formula  space group  case  theory  remark  result
W2VSe4Te2  P3m1  -1% biaxial strain in the (0001) plane  rVV10  doubtful  spin polarisation near the Fermi level -31.86 %
Mo1 O12 Y6  R-3, no. 148  -  LDA  doubtful: it includes the strain energy of another functional's geometry  formation energy -3.68 eV/atom